Calculated properties

Calculations on the ordered NbAs0.5P0.5 (010) surface (Imm2) (8.4 Å film) with LDA yield a mean distance to the nearest neighbour of 2.495 Å, a distance between the film's outermost nuclei of 6.979 Å and a shortest distance between two atoms of 2.440 Å. With GGA-PBE, we obtain for the rutile-type zirconium(IV) oxide (100) surface (7.4 Å film) a mean distance to the nearest neighbour of 2.027 Å, a distance between the film's outermost nuclei of 6.885 Å and a shortest distance between two atoms of 2.001 Å. Calculations on the delta′-niobium(III) nitride (10-10) surface (7.7 Å film) with GGA-PBEsol yield a mean distance to the nearest neighbour of 2.137 Å, a distance between the film's outermost nuclei of 6.402 Å and a shortest distance between two atoms of 2.109 Å. Calculations on a two-dimensional structure of Al6TeSe3S2 with GGA-PBEsol yield a mean distance to the nearest neighbour of 2.413 Å, a height between the outermost atoms of 4.998 Å, a lattice constant a of 6.433 Å and a mean distance from Al to its 4 nearest neighbours of 2.475 Å. Calculations on the Al2Cu2Pt (001) surface (C2/m) (17.8 Å film) with GGA-PBE yield a mean distance to the nearest neighbour of 2.526 Å, a distance between the film's outermost nuclei of 16.28 Å and a shortest distance between two atoms of 2.469 Å. Calculations on a slab cut parallel to the (001) plane of Al9Rh2 (about 9 Å thick, with Ni for the outermost Al) with GGA-PBEsol yield a mean distance to the nearest neighbour of 2.370 Å, a height between the outermost atoms of 6.738 Å and a distance from a replaced site to the nearest atom of the rest of the film of 2.249 Å. With GGA-PBEsol, we obtain for the ordered In0.5Ga0.5As (11-20) surface (P3m1) (4.1 Å film) a mean distance to the nearest neighbour of 2.447 Å, a distance between the film's outermost nuclei of 2.784 Å and a shortest distance between two atoms of 2.399 Å. Calculations on the ordered In0.5Ga0.5Sb (100) surface (Pmn2_1) (4.4 Å film) with LDA yield a mean distance to the nearest neighbour of 2.626 Å, a distance between the film's outermost nuclei of 2.972 Å and a shortest distance between two atoms of 2.576 Å. Calculations on a two-dimensional structure of Ga6Te2SSe3 with GGA-PBE yield a mean distance to the nearest neighbour of 2.486 Å, a height between the outermost atoms of 5.024 Å, a lattice constant a of 6.739 Å, a mean distance from Te to its 3 nearest neighbours of 2.674 Å and a mean distance from S to its 3 nearest neighbours of 2.372 Å. Calculations on a (001) film of CsI (about 12 Å thick, with K for the outermost Cs) with r²SCAN yield a mean distance to the nearest neighbour of 3.671 Å, a height between the outermost atoms of 7.552 Å and a distance from a replaced site to the nearest atom of the rest of the film of 3.565 Å. Calculations on the Hg2PBr (11-20) surface (R3m) (4.3 Å film) with GGA-PBE yield a mean distance to the nearest neighbour of 2.483 Å, a distance between the film's outermost nuclei of 3.063 Å and a shortest distance between two atoms of 2.435 Å. With GGA-PBE, we obtain for the Ga2CS (11-20) surface (R3m) (5.3 Å film) a mean distance to the nearest neighbour of 2.077 Å, a distance between the film's outermost nuclei of 3.903 Å and a shortest distance between two atoms of 1.946 Å. With r²SCAN, we obtain for the SnPd2Li (110) surface (Fm-3m) (8.9 Å film) a mean distance to the nearest neighbour of 2.650 Å, a distance between the film's outermost nuclei of 7.119 Å and a shortest distance between two atoms of 2.565 Å. Calculations on the GeSiC (11-20) surface (P3m1) (6.6 Å film) with GGA-PBEsol yield a mean distance to the nearest neighbour of 1.958 Å, a distance between the film's outermost nuclei of 6.693 Å and a shortest distance between two atoms of 1.818 Å. Calculations on the NiCoGeSi (110) surface (Pmm2) (6.7 Å film) with r²SCAN yield a mean distance to the nearest neighbour of 2.315 Å, a distance between the film's outermost nuclei of 4.696 Å and a shortest distance between two atoms of 2.205 Å. Calculations on the ordered W0.5Mo0.5O2 (010) surface (Cmmm) (7.0 Å film) with GGA-PBEsol yield a mean distance to the nearest neighbour of 1.930 Å, a distance between the film's outermost nuclei of 6.803 Å and a shortest distance between two atoms of 1.854 Å. Calculations on the (110) surface of PdNiGaAl (P4mm) (8.3 Å film) with GGA-PBEsol yield a mean distance to the nearest neighbour of 2.468 Å, a distance between the film's outermost nuclei of 6.616 Å and a shortest distance between two atoms of 2.358 Å. Calculations on a two-dimensional structure of ordered SnSe0.5Te0.5 (C2/m) (1 layer) with rev-vdW-DF2 yield a mean distance to the nearest neighbour of 2.821 Å, a height between the outermost atoms of 3.230 Å, a lattice constant a of 4.421 Å and a lattice constant b of 8.811 Å. With LDA, we obtain for a (100) slab of Ga2S3 (digallium trisulfide) (Imm2) (7.3 Å film) a mean distance to the nearest neighbour of 2.219 Å, a distance between the film's outermost nuclei of 7.126 Å and a shortest distance between two atoms of 2.194 Å. With GGA-PBE, we obtain for the PbCdNa2 (110) surface (F-43m) (10.6 Å film) a mean distance to the nearest neighbour of 3.158 Å, a distance between the film's outermost nuclei of 9.087 Å and a shortest distance between two atoms of 3.080 Å. With GGA-PBEsol, we obtain for the Si2CGe (010) surface (Cm) (5.2 Å film) a mean distance to the nearest neighbour of 2.011 Å, a distance between the film's outermost nuclei of 4.687 Å and a shortest distance between two atoms of 1.806 Å. With GGA-PBEsol, we obtain for the TaTiCN (11-20) surface (R3m) (7.7 Å film) a mean distance to the nearest neighbour of 2.069 Å, a distance between the film's outermost nuclei of 6.201 Å and a shortest distance between two atoms of 1.995 Å. Calculations on the AlIn2P3 (10-10) surface (P-3m1) (9.8 Å film) with GGA-PBEsol yield a mean distance to the nearest neighbour of 2.506 Å, a distance between the film's outermost nuclei of 9.217 Å and a shortest distance between two atoms of 2.312 Å. Calculations on the (11-20) surface of Na4TlCl4Br (R-3m) (6.1 Å film) with GGA-PBEsol yield a mean distance to the nearest neighbour of 2.805 Å, a distance between the film's outermost nuclei of 4.444 Å and a shortest distance between two atoms of 2.737 Å.